Simulation summary

IrRh₂V in No. 40 | PET-OMat-S (machine-learned potential) | min. optical phonon freq. at Γ (imag. as negative) 77.83 cm-1
NbTaCS₂ in No. 12, cell parameters taken from TaNbCSe₂ | r²SCAN+D3(BJ) | min. optical phonon freq. at Γ (imag. as negative) 96.87 cm-1
TaN in No. 189, under an applied pressure of 2 GPa | DFT-PBEsol | min. optical phonon freq. at Γ (imag. as negative) 148.8 cm-1
CuZnAs in P63mc | SOGGA | min. optical phonon freq. at Γ (imag. as negative) 19.40 cm-1
Hf2MnRu in Fm-3m | PET-OMat-S (machine-learned potential) | min. optical phonon freq. at Γ (imag. as negative) 152.8 cm-1
PdCoMn₄Nb₆ in No. 139 | DFT-r2SCAN | min. optical phonon freq. at Γ (imag. as negative) 71.13 cm-1
TiHfCN in No. 160, under an applied pressure of 7.5 GPa | DFT-PBEsol | min. optical phonon freq. at Γ (imag. as negative) 194.7 cm-1
AgNO3 in R-3c | DFT-r2SCAN | min. optical phonon freq. at Γ (imag. as negative) -44.49 cm-1
Pt₂TiZrSi₂ in No. 115, -0.8% equibiaxial strain in (100) | DFT-r2SCAN | min. optical phonon freq. at Γ (imag. as negative) 105.1 cm-1 | average high-frequency dielectric constant 15.70 | zero-frequency electronic refractive index (directional average) 3.962
Pb₂GeSn in No. 156 | DFT-HSE06 | min. optical phonon freq. at Γ (imag. as negative) 21.76 cm-1
Mo2Zn in P-3m1 | HSE03 | min. optical phonon freq. at Γ (imag. as negative) 127.3 cm-1
HfCl₄ in No. 121, cell parameters taken from TiCl₄ | PET-OMAD-S+D3(BJ) (machine-learned potential) | min. optical phonon freq. at Γ (imag. as negative) 85.79 cm-1